r2SCAN meta-GGA predicts that La2LuSn2 (Immm) has a bulk modulus B of 57 GPa. r2SCAN meta-GGA predicts that VTe2 (Pa-3) has a maximum site-projected spin moment of 2.552 μ_B. optB88-vdW gives Nb4Ti3N7 (R-3m) (remark: doubtful: it includes the strain energy of another functional's geometry) a formation enthalpy of -1.71 eV atom⁻¹. PET-OMat-S (machine-learned potential) predicts that Ni8Pt2Co (C2/m) (-0.5% (010) biaxial strain) has a strain energy per atom of 0.435 meV per atom and an average of the two in-plane principal stresses (tension taken as positive) of -1.208 GPa. r2SCAN meta-GGA predicts that ZrGd3O (P-4m2) has a bulk modulus B of 65 GPa. r2SCAN meta-GGA predicts that CaPd4In2Sn (R-3m) has a min. optical phonon freq. at Γ (imag. as negative) of 34.58 cm^-1. HSE06 hybrid DFT gives SrBaCs2Te2F2 (P4mm) (under an applied pressure of 6 GPa) a change in cell volume of -15.33 %. HSE06 hybrid DFT gives Ga3InPSb3 (Pmm2) (remark: doubtful) a theoretical Eg of 0.26 eV.